DFT results

Cd6S2SeTe3 [Cm]; PBEsol; volume per atom 29.8 Å³ per atom